First-principles data

the aqueous cleavage of the Si-Si bond of SiH(OH)-Si on an edge of a ten-atom cage cut from silicon and capped with H, as on a (100) face (a cluster model of silicon) by HF2⁻ with NH4⁺, 3 further explicit waters, etchant at 1 mol/L, its parts already together, associative path by ωB97M-V/C-PCM//B3LYP-D4 (remark: this method missed its lab check; the change with temperature is unreliable) => log10 of the Eyring rate per bond in s⁻¹ (80 °C, 1 mol/L of preassociated etchant) 1.6